| compound | space group | case | functional | remark | result | experiment |
|---|---|---|---|---|---|---|
| CuBiF4 | R-3m, #166 | - | SevenNet-0 (machine-learned potential) | - | lowest q = 0 optical phonon frequency ν_opt (minus sign if imaginary) -74.02 cm^-1 | - |
| Li2F | P-3m1, #164 | lattice parameters set to Ag2F values | PET-OMat-S (machine-learned potential) | - | lowest q = 0 optical phonon frequency ν_opt (minus sign if imaginary) 83.02 cm^-1 | - |
| CuPt-ordered GaAlAs2 | - | 1.5 GPa | GFN1-xTB (tight binding) | - | lowest q = 0 optical phonon frequency ν_opt (minus sign if imaginary) 40.06 cm^-1 | - |
| β1-trinickel silicide | - | ε_biax = +1.2% in the (111) plane | PBE | - | lowest q = 0 optical phonon frequency ν_opt (minus sign if imaginary) 172.0 cm^-1 | - |
| InAlO3 | P6_3/mmc, #194 | - | PET-OMat-S (machine-learned potential) | - | lowest q = 0 optical phonon frequency ν_opt (minus sign if imaginary) 91.29 cm^-1 | - |
| Ti3AlN | Pm-3m | -1.5% uniaxial strain along [110] | MACE-MPA-0+D3(BJ) (machine-learned potential) | - | lowest q = 0 optical phonon frequency ν_opt (minus sign if imaginary) 206.7 cm^-1 | - |
| Ga3Al2N3As2 | R3m, #160 | - | MACE-MPA-0 (machine-learned potential) | - | lowest q = 0 optical phonon frequency ν_opt (minus sign if imaginary) 40.92 cm^-1 | - |
| HgZnS2 | P3m1, #156 | - | PBEsol | - | lowest q = 0 optical phonon frequency ν_opt (minus sign if imaginary) 38.54 cm^-1 | - |
| wurtzite aluminum phosphide | P6_3mc, #186 | 1 GPa | PBEsol | - | lowest q = 0 optical phonon frequency ν_opt (minus sign if imaginary) 95.79 cm^-1; ⟨ε∞⟩ 8.401 | AlP (F-43m) at ambient pressure: electronic permittivity 7.54 |
| LiPdSn2 | Fm-3m, #225 | - | MACE-MPA-0 (machine-learned potential) | - | lowest q = 0 optical phonon frequency ν_opt (minus sign if imaginary) 56.30 cm^-1 | - |
| HZO | P-4m2, #115 | - | PBE | doubtful | lowest q = 0 optical phonon frequency ν_opt (minus sign if imaginary) 67.17 cm^-1 | - |
| La2ScRuO6 | P4/mmm, #123 | - | SevenNet-l3i5 (machine-learned potential) | - | lowest q = 0 optical phonon frequency ν_opt (minus sign if imaginary) -105.9 cm^-1 | - |